First-principles data

hybrid DFT (HSE06) predicts that a fluorine atom occupying an oxygen lattice site (F_{O}) in MgCu2O4 (No. 88) (remark: further charges may be stable) has an ε(+1/0) − Ev of 1.35 eV and an Ec − ε(+1/0) of 0.77 eV.